Calculated properties

Compound  Symmetry  Case  Method  Remark  Result
Pd8In2Bi  Cmmm  Sn substituting for In, 1 in 6  r2SCAN  -  a 5.701 Å; unit-cell parameter b 5.705 Å; c-axis lattice parameter 11.64 Å; ⟨d⟩ from the doped site to its 12 NNs 2.823 Å; volumetric strain based on volume per atom 0.005 %
KAs₂  C2/m, No. 12  -  MACE-MPA-0 (machine-learned potential)  without LO-TO splitting  ω_max(Γ) 233 1/cm